{"compound": "CuInW2O8", "space_group": "C2/c, no. 15", "method": "r²SCAN", "mass density [g/cm3]": 8.06, "ΔE vs. competing phases [meV atom⁻¹]": -8, "E_coh [eV/atom]": 5.75}